Simulation summary

With r2SCAN, we obtain for monoclinic In₄PAsSb₂ in C2 an energy relative to the P4̄m2 ordering of -5.869 meV per atom. Calculations on CsK3S2 in Fmmm with PBEsol yield an energy relative to the P4̄m2 ordering of -1.933 meV per atom. With LDA, we obtain for cubic Tl₂SbBi in F4̄3m (remark: doubtful: it includes the strain energy of another functional's geometry) an energy relative to the P4̄m2 ordering of 0.561 meV per atom. Calculations on monoclinic Hg₄SSe₂Te in C2 with SCAN+rVV10 (remark: doubtful: it includes the strain energy of another functional's geometry) yield an energy relative to the P4̄m2 ordering of -0.932 meV per atom. Calculations on orthorhombic ordered NiS₀.₅Se₀.₅ in Cmmm with PET-OMat-S (machine-learned potential) yield an energy relative to the P4̄m2 ordering of 29.80 meV per atom. With LDA, we obtain for orthorhombic ordered AlAs₀.₇₅Sb₀.₂₅ in I2₁2₁2₁ (remark: doubtful: it includes the strain energy of another functional's geometry) an energy relative to the P4̄m2 ordering of -3.664 meV per atom. Calculations on tetragonal Ir₃NiSi₂ in I4̄2d with r2SCAN-L (remark: doubtful: it includes the strain energy of another functional's geometry) yield an energy relative to the P4̄m2 ordering of -3.117 meV per atom. Calculations on orthorhombic Cs₂BaCdAs₂ in Pccm with HSE06 yield an energy relative to the P4̄m2 ordering of -8.063 meV per atom.